DFT results

r2SCAN+rVV10 gives the reaction Hf-O + HBr → Hf-Br + H-O of one molecule with one Hf-O bond in Hf2Si2O5N2 in the amorphous state (at one 2.02 Å bond picked for a low transition state, with the attacked Hf bonded to 3 O and 2 N, and the leaving O to 1 Si and 1 Hf at an angle of 104° to the bond, in the product) (remark: a learned potential made the glass; the attacked bond doesn't fully break) a Bader charge on Hf at the site of attack of 2.51 e, an atoms-in-molecules (AIM) net charge of the leaving oxygen of -1.49 e, an atoms-in-molecules (AIM) net charge of the molecule's bromine of -0.66 e and a net atomic charge of the transferred H from Bader analysis of 0.66 e.